compound & method & degree of surface coverage by CO [ML] \\
\hline
Pt/Ir(111) surface (T = 150 °C) & RPBE energies in a Boltzmann average over cells with 0 to 3 CO & 0.089 \\
Rh3Cu/Rh(111), 170 °C & RPBE energies in a Boltzmann average over cells with 0 to 3 CO & 0.50 \\
Pt₃Sn/Re(0001) (ε = −1%, T = 200 °C) & RPBE energies in a Boltzmann average over cells with 0 to 3 CO & 0.00 \\
Pt3Au/Ir(111) at +1.5% strain, 120 °C & RPBE energies in a Boltzmann average over cells with 0 to 3 CO & 0.25 \\
Pd₃Pt on Ag-covered Pd(111) with an applied strain of −0.5% at 0 °C & RPBE energies in a Boltzmann average over cells with 0 to 3 CO & 0.49 \\
Pd₃Au/Pd(111) (ε = −2%, T = 20 °C) & RPBE energies in a Boltzmann average over cells with 0 to 3 CO & 0.50 \\
Pt₃Ag on Rh-covered Ir(111) with an applied strain of +2% at 150 °C & RPBE energies in a Boltzmann average over cells with 0 to 3 CO & 0.25 \\
Pd₃Ag on Ag-covered Pd(111) with an applied strain of −2% at 0 °C & RPBE energies in a Boltzmann average over cells with 0 to 3 CO & 0.50 \\